Calculated properties

| crystal | space group | method | density of states within about 0.4 eV of the Fermi level [states/eV per atom] |
|---|---|---|---|
| hexagonal GaTa2ZrC2 | #186 | DFT-LDA | 0.314 |